- amorphous indium-zinc oxide (1:2 In:Zn), Zn atom (bonded to 4 O at 1.90 to 2.06 Å) (the higher in coupling of 2 such), sample 5, generated by quenching, no defect introduced: r²SCAN (remark: such values missed their lab check; a learned potential made the glass) ⁶⁷Zn quadrupole coupling C_Q (eQV_zz/h) 23.1 MHz, η (EFG) 0.47
- amorphous In-Ga-Zn oxide (In:Ga:Zn = 5:1:6), Zn atom (bonded to 4 O; 3.03 Å from the defect) at an O vacancy holding one H (charge -1; as H on metal; the missing O was bonded to 2 In and 2 Zn; nearest metals Zn at 1.8 Å, In at 1.9 Å, In at 1.9 Å, Zn at 2.5 Å and Zn at 3.1 Å): LAK on r2SCAN geometries (remark: such values missed their lab check; a learned potential made the glass; the structure isn't a minimum in HSE06; metals trap two of the electrons, and in HSE06 such forms are almost never as stable as charge +1) ⁶⁷Zn quadrupole coupling C_Q (eQV_zz/h) -20.7 MHz
- amorphous oxide with a metal composition of In:Ga:Zn = 1:3:2, Zn atom (bonded to 4 O at 1.86 to 2.08 Å), sample 6, generated by quenching, no defect introduced: r²SCAN (remark: such values missed their lab check; a learned potential made the glass) ⁶⁷Zn quadrupole coupling C_Q (eQV_zz/h) -22.1 MHz, η (EFG) 0.50
- amorphous oxide with a metal composition of In:Ga:Zn = 5:1:3, Zn atom (bonded to 4 O; 3.54 Å from the defect) at an O vacancy with one H 3.8 Å away (charge -1; as H on metal; the missing O was bonded to 1 Ga and 2 Zn; the metals nearest to the vacant site are In at 1.6 Å, In at 1.8 Å, Zn at 1.9 Å, Zn at 3.5 Å and In at 3.6 Å): r²SCAN (remark: such values missed their lab check; a learned potential made the glass; it may ionize in a larger cell; metals trap two of the electrons, and in HSE06 such forms are almost never as stable as charge +1) ⁶⁷Zn quadrupole coupling C_Q (eQV_zz/h) 27.9 MHz, η (EFG) 0.69
- amorphous gallium-zinc oxide (1:2 Ga:Zn), Zn atom (bonded to 4 O at 1.90 to 2.02 Å), sample 5, generated by quenching, no defect introduced: r²SCAN (remark: such values missed their lab check; a learned potential made the glass) ⁶⁷Zn quadrupole coupling C_Q (eQV_zz/h) -17.6 MHz, η (EFG) 0.86
- amorphous oxide with a metal composition of In:Ga:Zn = 2:1:2, Zn atom (bonded to 4 O; 3.62 Å from the defect) at interstitial H (charge +1; as a hydroxyl; nearest metals Ga at 2.5 Å, Ga at 2.5 Å, Zn at 2.6 Å, In at 2.7 Å and In at 2.7 Å): HSE06 on r2SCAN geometries (remark: such values missed their lab check; a learned potential made the glass; includes a lasting rearrangement of the glass) ⁶⁷Zn quadrupole coupling C_Q (eQV_zz/h) 25.9 MHz
- amorphous In-Ga-Zn oxide (In:Ga:Zn = 10:1:1), Zn atom (bonded to 4 O; 3.71 Å from the defect) at an O vacancy (charge 0; the missing O was bonded to 2 In and 1 Ga; nearest metals In at 1.7 Å, Ga at 1.8 Å, In at 2.6 Å, Zn at 3.7 Å and Ga at 3.8 Å): LAK on r2SCAN geometries (remark: such values missed their lab check; a learned potential made the glass) ⁶⁷Zn quadrupole coupling C_Q (eQV_zz/h) -24.8 MHz
- amorphous indium-zinc oxide (1:3 In:Zn), Zn atom (bonded to 4 O at 1.96 to 2.03 Å), sample 7, generated by quenching, no defect introduced: HSE06 on r2SCAN geometries (remark: such values missed their lab check; a learned potential made the glass) ⁶⁷Zn quadrupole coupling C_Q (eQV_zz/h) -17.9 MHz
- amorphous In-Ga-Zn oxide (In:Ga:Zn = 1:3:6), Zn atom (bonded to 4 O; 3.43 Å from the defect) at interstitial H (charge +1; as a hydroxyl; nearest metals Ga at 2.4 Å, Ga at 2.5 Å, Zn at 2.6 Å, Zn at 2.7 Å and Ga at 2.9 Å): HSE06 on r2SCAN geometries (remark: such values missed their lab check; a learned potential made the glass) ⁶⁷Zn quadrupole coupling C_Q (eQV_zz/h) -15.6 MHz
- amorphous oxide with a metal composition of In:Ga:Zn = 1:2:1, Zn atom (bonded to 4 O at 2.00 to 2.05 Å), sample 7, generated by quenching, no defect introduced: HSE06 on r2SCAN geometries (remark: such values missed their lab check; a learned potential made the glass) ⁶⁷Zn quadrupole coupling C_Q (eQV_zz/h) 10.2 MHz
- amorphous oxide with a metal composition of In:Ga:Zn = 2:1:3, Zn atom (bonded to 4 O; 3.62 Å from the defect) at an O vacancy holding one H (charge -1; as H on metal; the missing O was bonded to 2 In and 1 Ga; nearest metals In at 1.9 Å, Ga at 1.9 Å, In at 2.4 Å, Zn at 2.6 Å and Zn at 3.3 Å): LAK on r2SCAN geometries (remark: such values missed their lab check; a learned potential made the glass; it may ionize in a larger cell; metals trap two of the electrons, and in HSE06 such forms are almost never as stable as charge +1) ⁶⁷Zn quadrupole coupling C_Q (eQV_zz/h) 26.8 MHz
- amorphous gallium-zinc oxide (1:5 Ga:Zn), Zn atom (bonded to 3 O; to 4 O without the defect; 2.53 Å from the defect) at an O vacancy (charge +2; the missing O was bonded to 1 Ga and 3 Zn; nearest metals Zn at 2.3 Å, Zn at 2.4 Å, Zn at 2.5 Å, Ga at 3.1 Å and Zn at 3.4 Å): r²SCAN (remark: such values missed their lab check; a learned potential made the glass; includes a lasting rearrangement of the glass) ⁶⁷Zn quadrupole coupling C_Q (eQV_zz/h) 59.3 MHz, η (EFG) 0.28
- amorphous oxide with a metal composition of In:Ga:Zn = 3:2:1, Zn atom (bonded to 3 O; to 4 O without the defect; 2.55 Å from the defect) at an O vacancy holding one H (charge +1; as H on metal; the missing O was bonded to 1 In, 1 Ga and 2 Zn; nearest metals Ga at 1.9 Å, Zn at 2.3 Å, In at 2.5 Å, Zn at 2.6 Å and Ga at 3.2 Å): LAK on r2SCAN geometries (remark: such values missed their lab check; a learned potential made the glass; includes a lasting rearrangement of the glass) ⁶⁷Zn quadrupole coupling C_Q (eQV_zz/h) 55.2 MHz
- amorphous indium-zinc oxide (1:5 In:Zn), Zn atom (bonded to 4 O; 4.00 Å from the defect) at an O vacancy holding two H (charge +2; as one H on metal and a hydroxyl; the missing O was bonded to 2 In and 2 Zn; nearest metals Zn at 1.9 Å, Zn at 1.9 Å, In at 2.6 Å, In at 2.9 Å and Zn at 3.3 Å): HSE06 on r2SCAN geometries (remark: such values missed their lab check; a learned potential made the glass) ⁶⁷Zn quadrupole coupling C_Q (eQV_zz/h) -22.0 MHz
- amorphous Ga-Zn oxide (Ga:Zn = 5:1), Zn atom (bonded to 4 O at 1.91 to 2.03 Å), defect-free, quenched sample 3: r²SCAN (remark: such values missed their lab check; a learned potential made the glass) ⁶⁷Zn quadrupole coupling C_Q (eQV_zz/h) -16.7 MHz, η (EFG) 0.83
- amorphous oxide with a metal composition of In:Ga:Zn = 1:1:4, Zn atom (bonded to 4 O; 3.71 Å from the defect) at an O vacancy with one H 3.6 Å away (charge -1; as H on metal; the missing O was bonded to 2 In and 2 Zn; the metals nearest to the vacant site are In at 1.8 Å, In at 2.1 Å, Zn at 2.3 Å, Zn at 2.4 Å and In at 3.5 Å): HSE06 on r2SCAN geometries (remark: such values missed their lab check; a learned potential made the glass; it may ionize in a larger cell; metals trap two of the electrons, and in HSE06 such forms are almost never as stable as charge +1) ⁶⁷Zn quadrupole coupling C_Q (eQV_zz/h) 27.9 MHz
- amorphous gallium-zinc oxide (1:1 Ga:Zn), Zn atom (bonded to 4 O; 3.76 Å from the defect) at interstitial H (charge -1; as H on metal; nearest metals Zn at 1.6 Å, Zn at 2.0 Å, Zn at 3.2 Å, Ga at 3.2 Å and Zn at 3.5 Å): LAK on r2SCAN geometries (remark: such values missed their lab check; a learned potential made the glass; usually not the lowest form at this charge) ⁶⁷Zn quadrupole coupling C_Q (eQV_zz/h) 20.9 MHz
- amorphous oxide with a metal composition of In:Ga:Zn = 3:1:2, Zn atom (bonded to 4 O and 1 H; to 4 O without the defect; 2.05 Å from the defect) at an O vacancy holding one H (charge -1; as H on metal; the missing O was bonded to 1 In and 3 Zn; nearest metals Zn at 1.7 Å, Zn at 1.9 Å, In at 2.0 Å, Zn at 2.1 Å and Zn at 3.3 Å): r²SCAN (remark: such values missed their lab check; a learned potential made the glass; it may ionize in a larger cell; metals trap two of the electrons, and in HSE06 such forms are almost never as stable as charge +1) ⁶⁷Zn quadrupole coupling C_Q (eQV_zz/h) 21.1 MHz, η (EFG) 0.82
- amorphous indium-zinc oxide (2:1 In:Zn), Zn atom (bonded to 4 O and 1 H; to 5 O without the defect; 2.14 Å from the defect) at an O vacancy holding one H (charge +1; as H on metal; the missing O was bonded to 2 In and 2 Zn; nearest metals Zn at 2.2 Å, Zn at 2.3 Å, In at 2.3 Å, In at 2.6 Å and In at 3.0 Å): r²SCAN (remark: such values missed their lab check; a learned potential made the glass) ⁶⁷Zn quadrupole coupling C_Q (eQV_zz/h) 18.4 MHz, η (EFG) 0.58
- amorphous oxide with a metal composition of In:Ga:Zn = 1:1:2, Zn atom (bonded to 4 O; 3.89 Å from the defect) at an O vacancy with one H 2.1 Å away (charge -1; as H on metal; the missing O was bonded to 2 Ga and 1 Zn; the metals nearest to the vacant site are Ga at 1.4 Å, Ga at 1.4 Å, Zn at 2.1 Å, In at 3.1 Å and Zn at 3.1 Å): HSE06 on r2SCAN geometries (remark: such values missed their lab check; a learned potential made the glass; metals trap two of the electrons, and in HSE06 such forms are almost never as stable as charge +1; the sign means little, as η is near 1) ⁶⁷Zn quadrupole coupling C_Q (eQV_zz/h) -18.1 MHz
- amorphous In-Zn oxide (In:Zn = 5:1), Zn atom (bonded to 4 O; 2.70 Å from the defect) at interstitial H (charge +1; as a hydroxyl; nearest metals In at 2.7 Å, Zn at 2.7 Å, In at 2.8 Å, In at 2.9 Å and In at 3.2 Å): LAK on r2SCAN geometries (remark: such values missed their lab check; a learned potential made the glass; includes a lasting rearrangement of the glass) ⁶⁷Zn quadrupole coupling C_Q (eQV_zz/h) 38.5 MHz
- amorphous In-Ga-Zn oxide (In:Ga:Zn = 1:4:1), Zn atom (bonded to 4 O; 2.48 Å from the defect) at interstitial H (charge +1; as a hydroxyl; nearest metals Ga at 2.4 Å, Zn at 2.5 Å, Ga at 3.1 Å, Ga at 3.2 Å and Ga at 3.3 Å): LAK on r2SCAN geometries (remark: such values missed their lab check; a learned potential made the glass; includes a lasting rearrangement of the glass) ⁶⁷Zn quadrupole coupling C_Q (eQV_zz/h) -20.7 MHz
- amorphous In-Zn oxide (In:Zn = 1:1), Zn atom (bonded to 4 O and 1 H; to 5 O without the defect; 2.10 Å from the defect) at an O vacancy holding one H (charge -1; as H on metal; the missing O was bonded to 1 In and 3 Zn; nearest metals Zn at 2.2 Å, Zn at 2.2 Å, Zn at 2.2 Å, In at 2.3 Å and Zn at 2.7 Å): HSE06 on r2SCAN geometries (remark: such values missed their lab check; a learned potential made the glass; it may ionize in a larger cell; metals trap two of the electrons, and in HSE06 such forms are almost never as stable as charge +1; the sign means little, as η is near 1) ⁶⁷Zn quadrupole coupling C_Q (eQV_zz/h) -29.1 MHz
- non-crystalline InGaZnO4, Zn atom (neighbours O at 1.92, 1.98 and 2.14 Å; H at 1.64 Å; nearest metal Zn at 2.72 Å; 1.64 Å from the defect) at an O vacancy with one H 4.2 Å away (charge -1; as H on metal; the missing O was bonded to 2 In, 1 Ga and 1 Zn; the metals nearest to the vacant site are In at 1.6 Å, In at 2.0 Å, Zn at 2.2 Å, Ga at 3.3 Å and Ga at 3.4 Å): LAK on r2SCAN geometries (remark: such values missed their lab check; a learned potential made the glass; metals trap two of the electrons, and in HSE06 such forms are almost never as stable as charge +1; the sign means little, as η is near 1) ⁶⁷Zn quadrupole coupling C_Q (eQV_zz/h) 23.2 MHz, η (EFG) 0.93